DFT results

With PET-OMat-S (machine-learned potential), we obtain for orthorhombic Y2ScAl3N6 in Pmmm, No. 47 (remark: doubtful: the cell and its end members may not have kept one structure) an YSc2N3–YAl2N3 mixing energy (Pmmm endmembers as reference) of 104.2 meV atom⁻¹.